DFT results

InGaZnO4 (amorphous), Zn atom (bonded to 4 O; 2.43 Å from the defect) at interstitial H (charge +1; as a hydroxyl; nearest metals Zn at 2.4 Å, In at 2.7 Å, In at 2.9 Å, Zn at 2.9 Å and In at 2.9 Å) by DFT-r2SCAN (remark: not checked against measurements; a learned potential made the glass; includes a lasting rearrangement of the glass; without the cell's charged background, about 0.2 eV higher per unit of positive charge; with the core hole its sign may differ) -> initial-state zinc 1s core-electron binding energy minus its mean value in the film without defects -0.16 eV, initial-state contribution to the Zn 1s binding energy shift, referenced to the same atom with no defect present -0.04 eV